Simulation summary

r2SCAN run on tetragonal CaRh4Si3 (P4/mmm) finished: plasma frequency ωp = 4.63 eV, Fermi velocity vF (rms) = 6.14 ×10⁵ m/s, ρ0λ product = 14.7 ×10⁻¹⁶ Ω m², minimum plasma energy ħω_p = 4.57 eV, largest principal plasma frequency = 4.75 eV, ρλ product along the best axis = 14.6 ×10⁻¹⁶ Ω m²